Simulation summary

## ordered Hf0.5Zr0.5O2 (space group No. 7), platinum-on-hafnium substitution, net magnetization 0 μB (q = -2), 1 μB (q = -3), metastable geometry for q = -3
HSE06 + one-dimensional multiphonon theory results
remark: one charge is never the lowest (negative U); such values missed their lab check badly, and real capture can be far faster
direct multiphonon capture cross-section at 300 K (electron capture at charge -2): 3.3e-19 cm²
direct multiphonon capture cross-section at 150 K (electron capture at charge -2): 2.2e-20 cm²
direct multiphonon capture cross-section at 450 K (electron capture at charge -2): 1.3e-18 cm²
direct multiphonon capture coefficient at 300 K (electron capture at charge -2): 2.9e-12 cm³/s
activation energy of the capture cross-section near 300 K (electron capture at charge -2): 0.09 eV

## 4H-silicon carbide, oxygen-on-carbon substitution adjacent to a carbon vacancy, most stable configuration of each charge state
r²SCAN results
remark: not checked against measurements
relaxation volume (charge +1, Fermi level at the valence band top): -2.1 Å³
relaxation volume (charge +1, Fermi level at the conduction band bottom): -1.7 Å³
slope of the formation energy with tensile biaxial strain in the (001) plane (charge +1, Fermi level at the valence band top): 256 meV/%
slope of the formation energy with tensile strain under uniaxial stress along [100] (charge +1, Fermi level at the valence band top, minimum over orientations): -20 meV/%
slope of the formation energy with tensile strain under uniaxial stress along [100] (charge +1, Fermi level at the valence band top, maximum over orientations): 164 meV/%

## the reaction TaBr4* → TaBr3* + Br* on Si-terminated TaSi2(10-12)
r2SCAN+rVV10//rev-vdW-DF2 results
remark: this method puts whole depositions too far uphill; the surface itself rearranges
reaction energy (each species adsorbed separately): -0.79 eV

## bare TiN (100) substrate, C atom (bonded to 3 H and C; one of 3 alike) of intact adsorbed GaEt3, coverage = 0.86/nm2
r2SCAN on r2SCAN+rVV10 geometries results
remark: the hole is probably overscreened in this small cell
Bader charge of C (with the core hole, counting its charge): -1.13 e
adsorbate's gain of Bader electrons with the core hole (which overstates the charge transfer): 0.46

## gas-phase reaction [BMe3]2 → 2 BMe3
ωB97M-V//PBE0-D3(BJ) results
remark: not checked against measurements; the dimer is a loose pair
dissociation enthalpy at 298 K: 7.2 kJ/mol
Gibbs energy of reaction at 298 K and 1 bar: -33 kJ/mol
Gibbs energy of reaction at 500 K and 1 bar: -64 kJ/mol
Gibbs energy of reaction at 700 K and 1 bar: -96 kJ/mol

## phosphorus–chlorine neutral-atom pair in isolation, lowest electronic state found, interaction energy divided by the bare nuclear Coulomb repulsion
scalar-relativistic r2SCAN results
remark: not checked against measurements
screening function (1.6 Å apart): -0.000107
screening function (1.8 Å apart): -0.00145

## the gas-phase reaction GaCl2(OiPr) → GaCl2(OH) + propene
ωB97M(2)//PBE0-D3(BJ) results
remark: not checked against measurements
reaction enthalpy at 298 K: 63.8 kJ/mol

## reaction HCl* + O* → OH* + Cl* on Si-terminated C54-TiSi2(111)
harmonic transition-state theory on rev-vdW-DF2 results
remark: this method missed its lab check on barriers; a lower minimum lies just before the saddle
log10 of the forward rate constant in s⁻¹ (200 °C, per site at unit coverages): 12.5
log10 of the forward rate constant in s⁻¹ (300 °C, per site at unit coverages): 12.3
log10 of the forward rate constant in s⁻¹ (400 °C, per site at unit coverages): 12.2

## O-Ru(EtCp)* on amorphous Ta2O5 (4.7 OH nm⁻²) formed from Ru(EtCp)2 and O-H* by EtCpH elimination, reaction Ru(EtCp)* + H2 → RuH* + EtCpH, 1.27 nm² of surface per supercell
r2SCAN+rVV10 results
remark: one patch of a glass that a learned potential made; the saddle covers only part of the step; the slab has a lower form
Bader charge of the reacting Ru atom at the transition state: 0.78 e

## amorphous 1:4:1 indium-gallium-zinc oxide, O atom (bonded to 1 In, 1 Ga and 1 Zn; 2.94 Å from the defect) at an O vacancy holding one H (charge +1; as H on metal; the missing O was bonded to 1 In and 2 Ga; nearest metals Zn at 2.0 Å, In at 2.3 Å, Ga at 2.7 Å, Ga at 3.1 Å and Ga at 3.4 Å)
LAK on r2SCAN geometries results
remark: such values missed their lab check; a learned potential made the glass; includes a lasting rearrangement of the glass
quadrupole coupling C_Q of ¹⁷O: 4.99 MHz

## bare AlN (10-10) substrate, Cl atom (bonded to Ti, and to Al of the surface; one of 4 alike) of intact adsorbed TiCl4, coverage = 1.08/nm2
HSE06 ΔSCF on r2SCAN+rVV10 geometries results
remark: not checked against measurements; partly dissociated, with a bond stretched by over 18%
core-level Cl 2p3/2 binding-energy shift (relative to Cl bonded to Ti in gaseous TiCl4): -2.01 eV

## In ad-cluster of 5 atoms on Mo(110), adsorption only, no surface reaction
r2SCAN+rVV10 results
remark: this method missed its lab check; a larger cell may hold a lower, longer shape
energy of the heaped or upright form less the flat-lying form: 0.96 eV

## free-standing (011) slab of nonpolar orthorhombic (Pbcn) HfO2 with 8 cation layers, indexing cell: 4.9 × 5.7 × 5.2 Å, adsorbates: none
r2SCAN+rVV10 results
remark: not checked against measurements
mean bond length of O bound to 2 cations (at the surface): 1.97 Å
mean Bader charge of O bound to 2 cations (at the surface): -1.25 e
mean bond length of O bound to 3 cations (at the surface): 2.06 Å
mean Bader charge of O bound to 3 cations (at the surface): -1.31 e

## aqueous half-reaction [Co(H3SiO4)(H2O)5]²⁺ + e⁻ ⇌ [Co(H3SiO4)(H2O)5]⁺, ligand, in any protonation state: silicate
r2SCAN-D4/SMD//B3LYP-D4 with 12 explicit outer waters results
remark: the method's mean absolute error on like measurements is 0.30 V
standard reduction potential vs SHE: 1.00 V

## calcium–tellurium neutral-atom pair in isolation, unrestricted formalism, lowest electronic state obtained
scalar-relativistic r2SCAN results
expectation value of S² (1.2 Å apart): 2.00
expectation value of S² (1.3 Å apart): 2.01
expectation value of S² (1.4 Å apart): 2.01
expectation value of S² (1.5 Å apart): 0.00
expectation value of S² (1.6 Å apart): 0.20
expectation value of S² (1.8 Å apart): 0.00

## zinc blende AlN with In on 50% of the cation sites, stress-free, one quasi-random Al24In24N48 cell
LDA results
remark: not checked against measurements
lattice constant a: 4.633 Å

## SiH3 on Cp-covered NiSi(111) (mixed Ni/Si termination, initially 1.9 Cp ligands per nm²), slab area 1.54 × 10⁻¹⁴ cm² per cell
optB88-vdW//rev-vdW-DF2 results
remark: the same calculation in rev-vdW-DF2 missed its lab check on clean surfaces
formation energy (against SiH4(g) and H2(g)): -0.98 eV

## dissociation of adsorbed Ru(CH2CHCHCH2) into adsorbed Ru(CH2CHCHCH) and H on Ru(10-15)
RPBE//rev-vdW-DF2 results
remark: this method puts whole depositions too far uphill
reaction energy (each species adsorbed separately): -0.22 eV

## amorphous 2:1:1 indium-gallium-zinc oxide, In atom (with a share of the trapped electrons; neighbours O at 2.11, 2.20, 2.28 and 2.28 Å; nearest metal In at 2.91 Å; 2.24 Å from the defect) at an O vacancy (charge 0; the missing O was bonded to 4 In; nearest metals In at 1.9 Å, In at 2.2 Å, In at 2.6 Å, In at 2.7 Å and Zn at 3.2 Å)
r²SCAN results
remark: a learned potential made the glass
gain of s electrons in the atom's sphere (relative to the same atom without the defect): 0.14

## arsenic–antimony neutral-atom pair in isolation, b = 0 trajectory on the lowest electronic state found, as a function of relative translational energy
scalar-relativistic r2SCAN results
remark: not checked against measurements
distance of closest approach (at 1 eV): 1.845 Å
distance of closest approach (at 3 eV): 1.776 Å
distance of closest approach (at 10 eV): 1.627 Å
distance of closest approach (at 30 eV): 1.417 Å
distance of closest approach (at 100 eV): 1.142 Å
distance of closest approach (at 300 eV): 0.904 Å

## dipolar dissociation (DD) channel e⁻ + FeF2 → F⁻ + [FeF]⁺ + e⁻ (gas phase)
PBE0-D3(BJ)//ωB97X-D3(BJ) results
remark: not checked against measurements
thermochemical threshold energy at 0 K: 10.62 eV

## antipolar orthorhombic Pbca ZrO2 with a carbon cation fraction of 3.12%, fully relaxed, single Zr31CO64 SQS
HSE06 on r2SCAN+rVV10 geometries results
remark: not checked against measurements
calculated band gap (counting any defect levels): 5.11 eV

## hydrogen-free a-SiOC containing 9 at.% carbon (Si42C10O64 cell), reaction Si-C + H2O → Si-OH + H-C of one molecule with one Si-C bond, scission of one typical 1.89 Å bond, first shell of attacked Si: 3 O + 1 C, of departing C: 4 Si, Si–C–Si angles involving this bond 107°, 114° and 117°
transition-state theory on r2SCAN+rVV10 results
remark: not checked against measurements; the glass is a bond-switching model; may be several orders of magnitude too high; no tunnelling or back reaction
log10 of the rate constant in s⁻¹ (once the molecule is beside the bond, 25 °C): -29.0
log10 of the rate per bond in s⁻¹ (in equilibrium with the gas at 1 bar, 25 °C): -34.8

## gaseous AlMe2F, name: fluorodimethylaluminium
ωB97M-V without VV10//ωB97X-D3(BJ) results
dipole moment: 1.91 D

## gaseous Ni(N2), name: (dinitrogen)nickel
ωB97M-V without VV10//ωB97X-D3(BJ) results
dipole moment: 2.01 D

## bond scission in adsorbed SiH2OC(CH3)(CHC(CH3)(O)) yielding the adsorbates SiHOC(CH3)(CHC(CH3)(O)) and H on the Si-terminated (011) facet of IrSi (cell edges b < a < c)
r2SCAN+rVV10//rev-vdW-DF2 results
remark: the same calculation in rev-vdW-DF2 missed its lab check
activation barrier from the adsorbed reactant: 0.21 eV

## α-cristobalite SiO2(101) terminated by 4.9 non-geminal single silanol groups per nm², reaction O-Sn(NMe2)3* → O-SnH(NMe2)2* + MeN=CH2 (β-hydride elimination; following O-H* + Sn(NMe2)4 → O-Sn(NMe2)3* + HNMe2; the grafted Sn is bonded to one O of the surface), slab model with a 1.63 nm² lateral cell
r2SCAN+rVV10 results
Bader charge of the reacting Sn atom at the transition state: 2.19 e
Bader charge of the reacting C atom at the transition state: 0.61 e
Bader charge of the reacting N atom at the transition state: -1.29 e
Bader charge of the reacting H atom at the transition state: -0.39 e

## wurtzite GaN (space group P63mc), As on N's site next to P on N's site, charge 0, atom: Ga with 2 N at 1.91 Å, 1 P at 2.20 Å and 1 As at 2.25 Å, 2.2 Å from the defect
PBEsol ΔSCF on r2SCAN geometries results
remark: such values missed their lab check, which had only other elements
core-level Ga 2p binding-energy shift (relative to the perfect crystal): -0.28 eV

## amorphous 1:3:2 indium-gallium-zinc oxide, O atom (bonded to 1 Ga and 2 Zn; 3.17 Å from the defect) at an O vacancy holding one H (charge -1; as H on metal; the missing O was bonded to 1 In, 1 Ga and 2 Zn; nearest metals Ga at 1.5 Å, Zn at 1.9 Å, Zn at 2.6 Å, In at 2.7 Å and Ga at 3.6 Å)
HSE06 on r2SCAN geometries results
remark: such values missed their lab check; a learned potential made the glass; it may ionize in a larger cell; metals trap two of the electrons, and in HSE06 such forms are almost never as stable as charge +1
quadrupole coupling C_Q of ¹⁷O: 4.20 MHz

## SF6 adsorbed on hydroxylated monoclinic ZrO2(-111), with 4.5 bridging OH per nm², coverage 0.75 per nm², intact
r2SCAN+rVV10 results
deformation energy of the surface: 0.01 eV
deformation energy of the adsorbate: 0.01 eV
interaction energy of the deformed adsorbate and surface: -0.44 eV
nonlocal dispersion term of the adsorption energy: -0.28 eV

## rubidium–barium neutral-atom pair in isolation, b = 0 trajectory on the lowest electronic state found, as a function of relative translational energy
scalar-relativistic LDA results
remark: not checked against measurements
distance of closest approach (at 1 eV): 2.801 Å
distance of closest approach (at 3 eV): 2.388 Å
distance of closest approach (at 10 eV): 1.992 Å
distance of closest approach (at 30 eV): 1.641 Å
distance of closest approach (at 100 eV): 1.277 Å
distance of closest approach (at 300 eV): 0.967 Å

## β-Si3N4 (space group P63/m), Si on N's site, on the N site with 3 Si neighbours at a mean 1.74 Å, net spin 1 μB at charge 0 and 0 μB at charge -1, in a metastable form at charge 0
HSE06 results
remark: one charge is never the lowest (negative U)
mass-weighted displacement ΔQ between the charge states (0/-1): 3.63 amu^½ Å
largest displacement of an atom between the charge states (0/-1): 0.57 Å